Formula; Symmetry; System; Method; Remark; Common logarithm of the diffusion constant in m² s⁻¹ at 100 °C; Common logarithm of the diffusion constant in m² s⁻¹ at 400 °C; Common logarithm of the diffusion constant in m² s⁻¹ at 800 °C; Diffusion Ea (local Arrhenius slope, 400 °C) [eV]; Common logarithm of the diffusion frequency factor D₀ in m²/s at 400 °C
NiAl; Pm-3m; S migration by the interstitial mechanism; RPBE + harmonic transition-state theory on rescaled r²SCAN geometries and vibrations; "not checked against measurements; the small cell strains the saddle, raising its energy; most of the impurity would be trapped at vacancies, so a measured diffusivity would be lower"; -12.2; -10.0; -9.0; 0.36; -7.3